Computed values

Task: estimate the r²SCAN result for FeCo6Ga5 in Cmmm.
Answer: energy of formation -0.19 eV/atom

Task: estimate the r²SCAN result for a (510)-oriented surface of Co7Al3 in C2/m, monoclinic.
Answer: surface energy 2.26 J/m2

Q: What does HSE give for Ca4Al6O13 in I-43m?
A: The calculated band gap is 5.56 eV.

Q: What does HSE give for Y2O2(CN2) (yttrium oxycyanamide) in P-3m1, trigonal?
A: The calculated band gap is 5.21 eV.